According to r2SCAN, H3 La1 Pd1 [No. 187] has a magnetic moment per atom of 0.0 μ_B/atom. At the PBE level, Ta5Si3C Nowotny phase shows a magnetic moment per atom of 0.0 μ_B/atom. At the r2SCAN+rVV10 level, CsP2N3F2 [P31m] shows a magnetic moment per atom of 0.0 μ_B/atom. At the PBE level, Nb3S5 [P1] shows a magnetic moment per atom of 0.0 μ_B/atom. At the r2SCAN level, As2 Eu1 Th2 [No. 62] shows a magnetic moment per atom of 0.0 μ_B/atom. According to r2SCAN, Cl2 Lu2 O5 Sr3 [No. 139] has a magnetic moment per atom of 0.0 μ_B/atom. According to r2SCAN, As2 P2 Te1 [No. 4] has a magnetic moment per atom of 0.0 μ_B/atom. At the r2SCAN level, Mn1 O3 V1 [No. 204] shows a magnetic moment per atom of 0.7 μ_B/atom. According to r2SCAN+rVV10, Ba2 P4 Si1 [No. 122] has a magnetic moment per atom of 0.0 μ_B/atom. At the HSEsol level, silver tetraiodozincate [No. 121] shows a magnetic moment per atom of 0.0 μ_B/atom. At the r2SCAN level, Hf2 Hg1 S1 [No. 166] shows a magnetic moment per atom of 0.0 μ_B/atom. According to HSE06, Ba2 Pt1 Sn1 [No. 63] has a magnetic moment per atom of 0.0 μ_B/atom. At the r2SCAN level, Cu2 Rb2 Se4 Ti1 [No. 16] shows a magnetic moment per atom of 0.0 μ_B/atom. According to r2SCAN+U, F5 Mn2 [No. 85] has a magnetic moment per atom of 0.0 μ_B/atom. At the r2SCAN+U level, Mn1 Na2 O4 Tc1 [No. 10] (remark: the magnetic order is undecided) shows a magnetic moment per atom of 0.0 μ_B/atom. According to r2SCAN, Co5 H1 Pd4 [No. 139] has a magnetic moment per atom of 1.1 μ_B/atom.